DFT results

SnGe2 (I-4m2), Sb substituting for Ge (next to 4 Sn), 1 in 20 / r2SCAN+SOC (remark: doubtful: it includes the strain energy of another functional's geometry) / substitutional energy: 0.5 eV
Al2GaN3 (C2/m), (100)-oriented surface, 12.3 Å slab / HSEsol / CBM depth below vacuum: 2.2 eV
In8IrCo3 (P422) / MACE-MPA-0 (machine-learned potential) / average volume per atom: 19 Å3/atom
Pb4O7Br (Imm2), small pair separation / SOGGA11 / calculated largest energy gap near the Fermi level: 0.468 eV / calculated energy gap between occupied and unoccupied states: 0.468 eV
ZnCu2GeTe4 (I-4), Sn_Cu (site 1 of 2), 1 of 10 replaced / DFT (PBEsol) / substitutional energy: 1.4 eV
Sn2CaTe3 (P-3m1), (11-20)-oriented surface, 8.9 Å slab / r2SCAN+SOC (remark: doubtful: it includes the strain energy of another functional's geometry) / γ_surf: 0.3 J/m2
Ga2PtCa, thin (010)-oriented layer, with a thickness of about 10 Å / HISS / E_vac − EF: 2.8 eV
PbS (P6_3/mmc), (11-20)-oriented surface, 8.1 Å slab / vdW-DF-cx (remark: doubtful: it includes the strain energy of another functional's geometry) / γ_surf: 0.5 J/m2
NaO2Cl (C2/c), (110)-oriented surface, 12.9 Å slab / r2SCAN meta-GGA / E_vac − E_VBM: 5.0 eV
ordered Cd0.25Hg0.25Zn0.5Te0.25Se0.75 (Pm) / Stillinger-Weber (force field) / average volume per atom: 26 Å3/atom
Mg2SiO4 (Cmc21), Co substituting for Mg (4-fold site), 1 in 12 / r2SCAN meta-GGA / cell spin magnetic moment: 3 μB / maximum site-projected spin moment: 2.606 μB
CdK2SiTe4, thin (100)-oriented layer, slab thickness of about 13 Å, indexed in the ordered cell, Te atoms nearest the surface replaced with Se / DFT-LDA / calculated Eg (direct): 1.512 eV